DFT results

When AgInSr6 (space group I4/mmm, #139) (-0.75% [110] uniaxial strain) is calculated with r2SCAN, the volume is 43.5 Å^3/atom.
When C5H9F4Hg2NO2 (space group P1, #1) is calculated with rVV10, the heat of formation is -0.69 eV/atom.
When Cu2Se2TeTi (space group Imm2, #44) (+3% (001) biaxial strain) is calculated with SCAN+rVV10, the hole effective mass (harmonic mean over directions) is 0.581 mₑ.
We ran rMGGAC on Hf2S6V (space group R-3, #148) (at 2 gigapascals) and found that its net magnetic moment μ is 0.11 μB/atom.